Simulation summary

Crystal; Case; Functional; Remark; Activation energy for diffusion [eV]
one oxygen atom introduced into the amorphous MoN structure; in one cell, at the highest saddle of the easiest endless path, with nearby atoms Mo 1.99, Mo 2.11, Mo 2.12, Mo 2.17 Å away, without zero-point energy; RPBE on rescaled r2SCAN geometries; "not checked against measurements; a most stable site has a host atom moved to another place, and a lower one may have been missed; an unconverged hop may be higher; for H in metallic glasses such barriers are mostly above the measured ones; a learned potential made the glass"; 2.17